First-principles data

formula, space group, system, functional, remark, energy difference ΔE with respect to the unstrained lattice [meV atom⁻¹], mean in-plane normal stress in the tension-positive convention [GPa]
Zn6SeSTe4, No. 23, "(010) biaxial strain, ε = -0.8%", Stillinger-Weber (force field), doubtful: it relaxed to a cell whose proportions differ from the given one's by over 8%, 0.906, -0.760